Computed values

When brittle cleavage parallel to the (100) crystallographic plane of cubic KTaO$_3$ (potassium metatantalate) (Pm-3m) (cubic perovskite, cut between planes 2.00 Å apart, K–O-terminated on one side and Ta–O-terminated on the other) is calculated with r2SCAN+rVV10 on r2SCAN geometries (remark: not checked against measurements), the peak traction (in rigid separation, estimated at r2SCAN's peak opening) is 29.8 GPa.

When brittle cleavage parallel to the (111) crystallographic plane of cubic BeSe (beryllium selenide) (F-43m) (cleavage between adjacent Be and Se planes spaced 2.24 Å apart) is calculated with r2SCAN meta-GGA (remark: not checked against measurements), the peak traction (in rigid separation) is 18.8 GPa and the opening at the peak traction is 0.65 Å.